Computed values

Crystal & Space group & Theory & Result \\
\hline
monoclinic ordered CaAs1.75P0.25 & Cm & DFT-r2SCAN & mass density 4.355 g cm⁻³; average nearest-neighbor distance ⟨dNN⟩ 2.652 Å; a 8.797 Å; cell parameter along the b axis 7.455 Å; c 8.896 Å; β (conventional cell) 110.7 degrees \\
monoclinic Nb9Zr2 & C2/m & DFT-r2SCAN & mass density 8.163 g cm⁻³; average nearest-neighbor distance ⟨dNN⟩ 2.730 Å; a 13.33 Å; cell parameter along the b axis 4.820 Å; c 7.227 Å; β (conventional cell) 116.8 degrees \\
K4IBrCl2F4 & Amm2 & DFT-HSE06 & mass density 2.794 g cm⁻³; average nearest-neighbor distance ⟨dNN⟩ 2.442 Å; a 5.413 Å; cell parameter along the b axis 5.419 Å; c 20.67 Å; mean interatomic distance between bromine and its 2 nearest neighbouring atoms 2.237 Å \\
monoclinic AuBr2ClK2Rb2 & P2/m & DFT-r2SCAN & mass density 3.516 g cm⁻³; average nearest-neighbor distance ⟨dNN⟩ 3.329 Å; a 8.228 Å; cell parameter along the b axis 4.729 Å; c 8.256 Å; β (conventional cell) 109.5 degrees \\